## bare Mo(110), reaction Si(NCO)4 → Si(NCO)3* + NCO* at a full inhibitor layer of aniline (bound by aniline → C6H6N* + ½ H2; 2.6 per nm²), less one molecule per cell,, 1.54 nm² cell
r2SCAN+rVV10 results
atoms-in-molecules (AIM) charge of the reacting Si atom at the transition state: 2.21 e
atoms-in-molecules (AIM) charge of the reacting N atom at the transition state: -1.46 e

## amorphous Si3N4 with 4.3 NH2 and 4.3 NH per nm², reaction N-H* + Ru(EtCp)2 → N-Ru(EtCp)* + EtCpH (Ru(EtCp)2 = bis(ethylcyclopentadienyl)ruthenium) at a full inhibitor layer of phenol (bound by phenol → C6H5O* + H*; 1.7 per nm²), 1.16 nm² cell, gas at 10 Pa
transition-state theory on HSE06-D3(BJ)//r2SCAN+rVV10 results
remark: not checked against measurements; its edge-sharing tetrahedra may be unusually reactive; one patch of a glass that a learned potential made; the slab has a lower form; with estimated vibrations
activation energy for reaction out of the adsorbed state from the Arrhenius equation at 250 °C: 2.85 eV
log10 k_fwd (k_fwd in s⁻¹, adsorbed reactant) at 250 °C: -14.6
log10(k_−1/s⁻¹) for the reverse step at 250 °C: 7.1
Arrhenius-form activation energy for release of the gaseous product from the surface at 250 °C: 0.65 eV
log10 of the desorption rate constant of the gaseous product in s⁻¹ at 250 °C: 12.2
decadic logarithm of the reaction probability per incident molecule at 250 °C: -22.3

## clean TiN(100), reaction [C2H5S]* + MoCl5 → Cl* + [C2H5S]MoCl4* at a full inhibitor layer of diethyl disulfide (bound by Et2S2 → 2 C2H5S*; 2.8 per nm²), less one molecule per cell,, 1.78 nm² supercell
optB88-vdW//r2SCAN+rVV10 results
remark: not checked against measurements; in the adsorbed product the ligand only bridges to the surface
reaction energy from the separated reactants to the adsorbed products: -3.48 eV

## a-HfO₂ with a surface OH coverage of 6.7 per nm², reaction [C6H4FN]H* + Hf(NMe2)4 → [C6H4FN]Hf(NMe2)3* + HNMe2 (Hf(NMe2)4 = tetrakis(dimethylamido)hafnium) at a full inhibitor layer of FC6H4NH2 (bound by FC6H4NH2 + OH* → C6H5NF* + H2O; 3.3 per nm²), 1.19 nm² supercell
HSE06-D3(BJ)//r2SCAN+rVV10 results
remark: not checked against measurements; one patch of a glass that a learned potential made; other bonds change too
reaction energy from the separated reactants to the adsorbed products: 0.39 eV
overall reaction energy, separated reactants to separated products: 0.25 eV

## Ru(0001) with a (2×2) overlayer of 0.25 ML O in hcp hollow sites, reaction [C6H6N]H* + Ru(EtCp)2 → [C6H6N]Ru(EtCp)* + EtCpH (Ru(EtCp)2 = bis(ethylcyclopentadienyl)ruthenium) at a full inhibitor layer of aniline (bound by aniline → C6H6N* + ½ H2; 4.0 per nm²), 1.76 nm² supercell
rev-vdW-DF2//r2SCAN+rVV10 results
remark: not checked against measurements; from a constrained structure, not a true saddle
transition-state energy relative to the separated reactants: 4.81 eV
activation barrier from the adsorbed state: 5.41 eV

## Cu2O(100) with 5.6 bridging OH per nm² (a model of copper's native oxide), carrying the product of O-H* + RuCpEt(CO)2 → O-RuEt(CO)2* + CpH, reaction RuEt(CO)2* + H2 → RuH(CO)2* + C2H6, 1.43 nm² supercell
HSE06-D3(BJ)//r2SCAN+rVV10 results
remark: not checked against measurements; a higher saddle may lie on the way; the path was followed in a higher electronic state; the precursor's own reaction is doubtful
activation barrier from the adsorbed state: 1.06 eV
transition-state energy relative to the separated reactants: 0.99 eV

## amorphous TiO2 with 4.1 OH per nm², carrying the product of O-H* + MoCp2H2 → O-MoH(C5H5)2* + H2, reaction MoH(C5H5)2* + H2 → MoH2(C5H5)* + CpH, 1.46 nm² cell, gas at 10 Pa
transition-state theory on r2SCAN+rVV10 results
remark: not checked against measurements; a lower path may exist; one patch of a glass that a learned potential made; the adsorbed and transition states count from slightly different forms of the surface; the reference surface relaxed to a lower form; the surface rearranged as it relaxed; with estimated vibrations
log10(ν / s⁻¹) of the reaction out of the adsorbed state at 250 °C: 9.7
log10 k_fwd (k_fwd in s⁻¹, adsorbed reactant) at 250 °C: -5.7

## ZnO(0001) (wurtzite, hydroxylated, bridging OH 5.6/nm²), reaction O-[C3H9Si]* + MoO2Cl2 → O-MoOCl2(O[C3H9Si])* at a full inhibitor layer of (dimethylamino)trimethylsilane (bound by SiMe3(NMe2) + H* → SiC3H9* + C2H7N; 2.8 per nm²), 1.44 nm² supercell
rev-vdW-DF2//r2SCAN+rVV10 results
remark: not checked against measurements; other bonds change too; the polar slab has an unscreened field
reaction energy from the separated reactants to the adsorbed products: -1.05 eV

## W (110), bare, reaction Hf(NMe2)4 → C8H23HfN4* + H* (by C-H scission; Hf(NMe2)4 = tetrakis(dimethylamido)hafnium) at a full inhibitor layer of (3-aminopropyl)triethoxysilane (bound by APTES → SiC7H18NO2* + C2H5O*; 1.3 per nm²), less one molecule per cell,, 1.48 nm² supercell
r2SCAN+rVV10 results
remark: not checked against measurements; an unconfirmed saddle
transition-state energy relative to the separated reactants: -1.95 eV
activation barrier from the adsorbed state: 0.58 eV
change in transition-state energy due to the inhibitor (inhibited − uninhibited, most favorable site on each): 1.67 eV

## amorphous SiO2 with 4.1 OH per nm², reaction O-H* + MoCl5 → O-MoCl4* + HCl at a full inhibitor layer of (dimethylamino)dimethyl(3,3,3-trifluoropropyl)silane (bound by SiMe2(C2H4CF3)(NMe2) + H* → SiC5H10F3* + C2H7N; 2.1 per nm²), 1.45 nm² cell
rev-vdW-DF2//r2SCAN+rVV10 results
remark: not checked against measurements; one patch of a glass that a learned potential made; the slab has a lower form
reaction energy from the separated reactants to the adsorbed products: 0.70 eV
overall reaction energy, separated reactants to separated products: 0.47 eV

## Cu (111), bare, reaction Mo(PhEt)2 → MoC8H10* + C8H10* (Mo(PhEt)2 = bis(ethylbenzene)molybdenum), surface cell area 1.48 nm², p = 10 Pa
transition-state theory on r2SCAN+rVV10 results
remark: this method missed its lab check on sticking probabilities; a by-product's leaving isn't counted; a structure isn't fully relaxed; crowded by its periodic images; the adsorbed molecule is an ion; the path was followed in a higher electronic state; the product can fall back, so it assumes a further step that takes 1 s; the saddle may be that of another motion; with estimated vibrations
log10 of the net rate per site in s⁻¹ at 150 °C, for this reaction in the absence of competing ones: -3.8
log10 of the net rate per site in s⁻¹ at 250 °C, for this reaction in the absence of competing ones: -0.6
log10 of the net rate per site in s⁻¹ at 350 °C, for this reaction in the absence of competing ones: -0.1
log10 of the net rate per site in s⁻¹ at 450 °C, for this reaction in the absence of competing ones: -1.6

## amorphous Ta2O5 with 4.7 OH per nm², carrying the product of O-H* + MoOF4 → O-MoOF3* + HF, reaction MoOF3* + H2 → MoHOF2* + HF, 1.27 nm² cell
HSE06-D3(BJ)//r2SCAN+rVV10 results
remark: not checked against measurements; one patch of a glass that a learned potential made; the precursor's own reaction is doubtful; the slab has a lower form
reaction energy from the separated reactants to the adsorbed products: 1.03 eV
overall reaction energy, separated reactants to separated products: 1.24 eV
by-product desorption energy: 0.21 eV

## bare cubic TaN(100), distorted, (cyclopentadienyl)trimethoxohafnium adsorbed, surface cell area 1.54 nm², p = 10 Pa
transition-state theory on optB88-vdW//r2SCAN+rVV10 results
remark: not checked against measurements; a structure isn't fully relaxed; its electronic state is in doubt; the ideal slab's distortion is peculiar to this cell
lg θeq for molecular adsorption at 250 °C, with no reactions considered: 0.0

## hexagonal-phase La₂O₃(0001) hydroxylated to 10.0 OH groups/nm², reaction Ru(tmm)(CO)3 → RuC7H6O3* (in which the surface's O-H bond parts; Ru(tmm)(CO)3 = tricarbonyl(trimethylenemethane)ruthenium) at a full inhibitor layer of aniline (bound by aniline + OH* → C6H6N* + H2O; 3.3 per nm²), less one molecule per cell,, 1.20 nm² supercell
HSE06-D3(BJ)//r2SCAN+rVV10 results
remark: not checked against measurements; the slab has a lower form; the surface has many forms, and lower ones may exist
transition-state energy relative to the separated reactants: 0.15 eV
activation barrier from the adsorbed state: 1.03 eV
change in transition-state energy due to the inhibitor (inhibited − uninhibited, most favorable site on each): 0.37 eV

## amorphous MoO₃ surface bearing 4.1 OH groups per square nanometer, a model of the native oxide on Mo metal, reaction Ru(EtCp)2 → C14H17Ru* + H* (by C-H scission; Ru(EtCp)2 = bis(ethylcyclopentadienyl)ruthenium) at a full inhibitor layer of bis(dimethylamino)dimethylsilane (bound by SiMe2(NMe2)2 + H* → SiC4H12N* + C2H7N; 2.0 per nm²), less one molecule per cell,, 1.46 nm² supercell
rev-vdW-DF2//r2SCAN+rVV10 results
remark: not checked against measurements; from a constrained structure, not a true saddle; one patch of a glass that a learned potential made
transition-state energy relative to the separated reactants: 0.52 eV
change in transition-state energy due to the inhibitor (inhibited − uninhibited, most favorable site on each): 0.27 eV

## amorphous Al2O3 with 7.2 OH per nm², carrying the product of O-H* + MoCp2H2 → O-MoH2(C5H5)* + CpH, H2 adsorbed, 1.11 nm² supercell
transition-state theory on optB88-vdW//r2SCAN+rVV10 results
remark: not checked against measurements; one patch of a glass that a learned potential made; the slab has a lower form
Arrhenius parameter Ea of molecular desorption at 250 °C: 0.04 eV
log10[k_des,mol (s⁻¹)] at 150 °C: 12.3
log10[k_des,mol (s⁻¹)] at 250 °C: 12.4
log10[k_des,mol (s⁻¹)] at 350 °C: 12.4
log10[k_des,mol (s⁻¹)] at 450 °C: 12.5

## OH-covered wurtzite CoO(0001) (5.7 bridging OH/nm²) as a model for the native oxide on Co, reaction RuCpEt(CO)2 → Ru(C5H5)(CO)2* + Et* (RuCpEt(CO)2 = dicarbonyl(cyclopentadienyl)(ethyl)ruthenium), surface cell area 1.40 nm², p = 10 Pa
transition-state theory on optB88-vdW//r2SCAN+rVV10 results
remark: r2SCAN+rVV10 missed its lab check on sticking probabilities; a lower path may exist; the saddle may be that of another motion; this method nearly closes the oxide's gap; with estimated vibrations
log10 k_fwd (k_fwd in s⁻¹, adsorbed reactant) at 250 °C: -1.4

## amorphous WO3 with 4.1 OH per nm² (a model of tungsten's native oxide), carrying the product of MoF6 → MoF5* + F*, reaction MoF5* + H2 → MoHF4* + HF, surface cell area 1.46 nm², p = 10 Pa
transition-state theory on HSE06-D3(BJ)//r2SCAN+rVV10 results
remark: not checked against measurements; a higher saddle may lie on the way; an unconfirmed saddle; one patch of a glass that a learned potential made; the precursor's own reaction is doubtful
activation energy for reaction out of the adsorbed state from the Arrhenius equation at 250 °C: 1.57 eV
log10 k_fwd (k_fwd in s⁻¹, adsorbed reactant) at 250 °C: -4.6
decadic logarithm of the reaction probability per incident molecule at 250 °C: -17.6

## Co (0001), bare, reaction Ru(PhEt)(Et-chd) → Ru(PhEt)* + Et-chd* (Ru(PhEt)(Et-chd) = (1-ethyl-1,4-cyclohexadiene)(ethylbenzene)ruthenium), 1.47 nm² supercell
RPBE//r2SCAN+rVV10 results
remark: r2SCAN+rVV10 missed its lab check on barriers; from a constrained structure, not a true saddle; the adsorbed molecule has a nearly broken bond
activation barrier from the adsorbed state: -0.34 eV

## Si0.5Ge0.5(100)-(2×1), with one H on each dimer atom versus amorphous SiO2 with 4.1 OH per nm², initial uptake of tricarbonyl(trimethylenemethane)ruthenium with no inhibitor, precursor at 10 Pa
transition-state theory on optB88-vdW//r2SCAN+rVV10 (no better than guessing on published processes) results
remark: r2SCAN+rVV10 missed its lab check on sticking probabilities; first steps on ideal surfaces, not a film's selectivity; one patch of a glass that a learned potential made; the reference surface relaxed to a lower form; the slab has a lower form; this approach missed its lab check on selectivity; uptake on H-terminated SiGe is rough
log10 of the uptake rate on SiGe:H relative to that on SiO₂, 150 °C: -9.7

## hydroxylated m-ZrO₂(1̄11) surface (4.5 bridging OH/nm²), MoCl5 adsorbed on a full inhibitor layer of butylphosphonic acid (bound by BuPO3H2 + OH* → PC4H10O3* + H2O; 4.5 per nm²), 1.33 nm² supercell
r2SCAN+rVV10 results
remark: the reference layer relaxed to a lower form
d(Cl_mol···H_inh), shortest: 2.80 angstrom
height of the precursor Mo atom above the topmost heavy atom of the undisturbed layer: 0.5 angstrom

## bare TiN(100) versus amorphous SiO₂ with 4.1 OH per nm², initial uptake of bis(N,N'-diisopropylacetamidinato)cobalt with no inhibitor, 10 Pa precursor partial pressure
transition-state theory on rev-vdW-DF2//r2SCAN+rVV10 (no better than guessing on published processes) results
remark: this method missed its lab check on sticking probabilities; first steps on ideal surfaces, not a film's selectivity; one patch of a glass that a learned potential made; the limits are for a further step that takes 1 s or no time; the slab has a lower form; this approach missed its lab check on selectivity; uptake on SiO2 is rough; uptake on TiN(100) may be too high
lower limit of log10 of the uptake rate on TiN(100) over that on SiO₂ at 350 °C: -4.6
log10 of the TiN(100)/SiO₂ uptake rate ratio, upper limit, at 350 °C: 6.4